Calculated properties

formula & space group & case & functional & result \\
\hline
Ca4IrO6 & R-3c, #167 & oxygen 1s core state, reference: IrO2, in space group 136 & DFT (r2SCAN) & binding energy from the Fermi level 528.71 eV; binding energy shift -1.29 eV; initial state part of the shift -1.74 eV; screening part of the shift 0.45 eV \\
delta-tungsten monocarbide & - & tungsten 4f core state, reference: tungsten, in space group 229 & DFT (r2SCAN) & binding energy from the Fermi level 31.38 eV; binding energy shift -0.02 eV; initial state part of the shift -0.19 eV; screening part of the shift 0.18 eV \\
LaBi3 & I4/mmm, #139 & lanthanum 3d5/2 core state & hybrid DFT (HSE06) & binding energy from the Fermi level 827.11 eV \\
ScFe4Al8 & I4/mmm, #139 & iron 2p core state, reference: LaFePO, in space group 129 & DFT (r2SCAN) & binding energy from the Fermi level 707.01 eV; binding energy shift 0.21 eV; initial state part of the shift 0.20 eV; screening part of the shift 0.01 eV \\
CrB-type niobium monoboride & - & niobium 3d5/2 core state & hybrid DFT (HSE06) & binding energy from the Fermi level 202.01 eV \\
Ni2In3 & P-3m1, #164 & nickel 2p3/2 core state & hybrid DFT (HSE06) & binding energy from the Fermi level 850.12 eV \\
platinum cobalt oxide & R-3m, #166 & platinum 4f core state, reference: platinum, in space group 225 & DFT (r2SCAN) & binding energy from the Fermi level 71.93 eV; binding energy shift 0.86 eV; initial state part of the shift 0.36 eV; screening part of the shift 0.50 eV \\
MoN & P63/mmc & Mo 3d core level, reference: molybdenum, in space group 229 & DFT (r2SCAN) & binding energy from the Fermi level 228.90 eV; binding energy shift 1.00 eV; initial state part of the shift 1.19 eV; screening part of the shift -0.19 eV \\
Nb5Mo & Cmmm, #65 & niobium 3d core state, reference: niobium, in space group 229 & DFT (r2SCAN) & binding energy from the Fermi level 202.34 eV; binding energy shift 0.04 eV; initial state part of the shift 0.01 eV; screening part of the shift 0.03 eV \\
Mg2Au & Pnma & Au 4f7/2 core level & hybrid DFT (HSE06) & binding energy from the Fermi level 83.87 eV \\
Pt3Al & I4/mcm & Al 2p core level, reference: aluminium, in space group 225 & DFT (r2SCAN) & binding energy from the Fermi level 73.00 eV; binding energy shift 0.30 eV; initial state part of the shift -0.28 eV; screening part of the shift 0.58 eV \\
laitakarite (Bi4Se3) & R-3m & Se 3d core level, reference: 2H-NbSe2, in space group 194 & DFT (r2SCAN) & binding energy from the Fermi level 53.99 eV; binding energy shift 0.89 eV; initial state part of the shift 0.93 eV; screening part of the shift -0.04 eV \\
cobalt digermanide & Cmce, #64 & cobalt 2p core state, reference: CoTe2, in space group 164 & DFT (r2SCAN) & binding energy from the Fermi level 778.04 eV; binding energy shift -0.02 eV; initial state part of the shift 0.12 eV; screening part of the shift -0.14 eV \\
AlB2-type ScB2 & P6/mmm & B 1s core level & hybrid DFT (HSE06) & binding energy from the Fermi level 186.68 eV \\
Ti2AlC & R3m, #160 & carbon 1s core state, reference: graphite, in space group 194 & DFT (r2SCAN) & binding energy from the Fermi level 281.65 eV; binding energy shift -2.75 eV; initial state part of the shift -1.58 eV; screening part of the shift -1.17 eV \\
MnFeAl2 & P4/mmm, #123 & iron 2p core state, reference: LaFePO, in space group 129 & DFT (r2SCAN) & binding energy from the Fermi level 707.11 eV; binding energy shift 0.31 eV; initial state part of the shift 0.19 eV; screening part of the shift 0.12 eV \\